Calculated properties

Within HSE06 hybrid DFT, FrZnBi [P-6m2] is found to have a calculated band gap including spin-orbit coupling of 0.26 eV.

K2(SH)I [P21/m] was studied in r2SCAN+rVV10 shifted to the HSE06 gap, where its direct-transition absorption onset at α = 1 × 10⁴ cm⁻¹ equals 4.78 eV, its calculated energy difference ΔE (absorption onset minus band gap) equals 0.08 eV, its direct-transition absorption onset at α = 10 × 10⁴ cm⁻¹ equals 5.58 eV, its direct absorption coefficient at 589 nm equals 0.00 per μm and its photovoltaic efficiency limit of a 0.5 μm film from direct optical transitions equals 0.0 %.

Within r2SCAN meta-GGA, CaRuSi2 [P21/m] is found to have a modulus of rigidity of 57.5 GPa, an elastic modulus (E) of 148 GPa, a Poisson ratio (ν) of 0.29, a mass per unit volume of 4.54 g cm⁻³, a bulk modulus B of 116 GPa and an elastic anisotropy index Aᵁ of 0.32.

Within r2SCAN meta-GGA, HfFe8Al3 [P3m1] is found to have a DOS at EF with SOC of 0.49 per eV per atom and a cohesion energy calculated with SO coupling of 4.59 eV atom⁻¹.

Within r2SCAN meta-GGA, TlAgV2O6 [C2/c] is found to have a conduction-band effective mass of 11.00 m₀.

Ca2AlRhO6 [C2/m] was studied in r2SCAN meta-GGA, where its partial DOS of Ca 3d states at EF per eV and Ca atom equals 0.039, its partial DOS of Al 3p states at EF per eV and Al atom equals 0.027, its partial DOS of Rh 4d states at EF per eV and Rh atom equals 1.56 and its partial DOS of O 2p states at EF per eV and O atom equals 0.25.

C4H4Br2O2 [Pbca] was studied in r2SCAN+rVV10, where its O-site Vzz equals -18.4 ×10²¹ V/m², its (Vxx − Vyy)/Vzz at the O site equals 0.44, its absolute value of eQV_zz/h at the oxygen nucleus equals 11.4 MHz, its frequency of the uppermost O NQR line equals 3.30 MHz, its Br-site Vzz equals 76.4 ×10²¹ V/m² and its (Vxx − Vyy)/Vzz at the Br site equals 0.02.

Within r2SCAN meta-GGA, Ho2Pd2In [P4/mbm] is found to have an elastic constant C11 of 138 GPa, an elastic constant C12 of 77.2 GPa, an elastic constant C13 of 76.8 GPa, an elastic constant C33 of 128 GPa, an elastic constant C44 of 46.0 GPa and an elastic constant C66 of 42.1 GPa.

PaHf2Se6 [C2/m] was studied in r2SCAN+rVV10, where its Hf-site Vzz equals -4.98 ×10²¹ V/m², its (Vxx − Vyy)/Vzz at the Hf site equals 0.41, its absolute value of eQV_zz/h at the hafnium nucleus equals 406 MHz and its frequency of the uppermost Hf NQR line equals 85.5 MHz.

SrIrIn3 [P2_1/m] was studied in r2SCAN meta-GGA, where its number of 5d electrons per iridium atom in filled states equals 8.3, its occupied Ir 5d band center relative to the Fermi level equals -2.27 eV, its number of 5s electrons per indium atom in filled states equals 1.2, its occupied In 5s band center relative to the Fermi level equals -5.53 eV, its number of 5p electrons per indium atom in filled states equals 2.2 and its occupied In 5p band center relative to the Fermi level equals -2.87 eV.

Within r2SCAN+rVV10, K5InI6 [C2/m] is found to have an average QTAIM atomic volume of K of 22.9 Å³, an average QTAIM atomic volume of In of 33.4 Å³ and an average QTAIM atomic volume of I of 60.9 Å³.

K2MnV2O7 [P-421m] was studied in r2SCAN+U, where its mean combined spin moment of each Mn atom and the polarization it induces equals 5 μ_B.

Re3S4Cl [P2_1/c] was studied in r2SCAN meta-GGA, where its mean net atomic charge of Re from Bader analysis equals 1.02 e, its mean net atomic charge of S from Bader analysis equals -0.62 e and its mean net atomic charge of Cl from Bader analysis equals -0.56 e.

Within r2SCAN meta-GGA, LaPdGa4 [Cmcm] is found to have an ε1 at 633 nm of -12 and an ε2 at 633 nm of 26.

BaCuP [P-6m2] was studied in r2SCAN meta-GGA, where its number of 5p electrons per barium atom in filled states equals 6.0, its occupied Ba 5p band center relative to the Fermi level equals -13.90 eV, its number of 3d electrons per copper atom in filled states equals 9.8, its occupied Cu 3d band center relative to the Fermi level equals -3.24 eV, its number of 3p electrons per phosphorus atom in filled states equals 4.7 and its occupied P 3p band center relative to the Fermi level equals -2.90 eV.

Within r2SCAN+rVV10 shifted to the HSE06 gap, CuPuCl4 [C2/c] is found to have a refractive index for 589 nm light polarised parallel to the b-axis of 1.83, a refractive index n at 38° from [100] (λ = 589 nm) of 1.88 and a 589 nm refractive index for polarization 36° off the c-axis of 1.96.

LaAuTe2 [P-42_1m] was studied in r2SCAN+rVV10, where its conduction-band effective mass equals 0.26 m₀.

Sr2Pt3ZnSi4 [P-4m2] was studied in r2SCAN meta-GGA, where its g(EF) equals 0.36 per eV per atom.

Within r2SCAN meta-GGA, Mg3TiPt4 [P4/mmm] is found to have a g(EF) of 0.40 per eV per atom.

Within r2SCAN meta-GGA, KCoTiS3 [P21/m] is found to have a formation energy relative to the convex hull of 0.0 meV atom⁻¹, a cohesive energy (E_coh) of 4.48 eV atom⁻¹ and a mass per unit volume of 3.24 g cm⁻³.

Within r2SCAN meta-GGA, CaCuIn [P-62m] is found to have a C_abs/V of a small sphere in water (400–700 nm) of 26 μm²/μm³ and a C_abs/V of a small sphere in water (700–1350 nm) of 4.9 μm²/μm³.

Within r2SCAN+rVV10 shifted to the HSE06 gap, CsGdCrS3 [Cmcm] is found to have a long-wavelength refractive index of 2.22, a high-frequency dielectric constant of 4.91, a 589 nm refractive index of 2.39, a birefringence in the long-wavelength limit of 0.259, an optical birefringence at 589 nm of 0.401 and a direct-transition absorption onset at α = 1 × 10⁴ cm⁻¹ of 2.27 eV.

Within r2SCAN meta-GGA, SrAgAuIn [R3m] is found to have an average QTAIM atomic volume of Sr of 20.6 Å³, an average QTAIM atomic volume of Ag of 26.5 Å³, an average QTAIM atomic volume of Au of 30.6 Å³ and an average QTAIM atomic volume of In of 25.5 Å³.

Sr5AuAs2O [Cmc21] was studied in r2SCAN+rVV10, where its formation energy equals -1.5 eV atom⁻¹.